Compound & System & Theory & Remark & Separation of cation layers 1 and 2 (layer 1 outermost, mean of the two faces) [Å] & Separation of cation layers 2 and 3 (layer 1 outermost, mean of the two faces) [Å] & Separation of cation layers 3 and 4 (layer 1 outermost, mean of the two faces) [Å] \\
\hline
free-standing ZrO$_2$ slab (parent phase: tetragonal P42/nmc, orientation: (001), cation layers: 6) & indices for (a, b, c) = (3.6, 3.6, 5.2) Å, 1 HCl(ads) per 26 Å² on each side & r2SCAN+rVV10 & not checked against measurements; the film left that phase as it relaxed, and what it became depends on the search & 2.688 & 2.683 & 2.685 \\
a free-standing (100) film of 6 cation layers cut from non-polar orthorhombic (Pbcn) HfO2 & indexed on a 4.9 × 5.7 × 5.2 Å cell, at -1.5% biaxial strain, bare & r2SCAN+rVV10 & not checked against measurements & 2.454 & 2.502 & 2.480 \\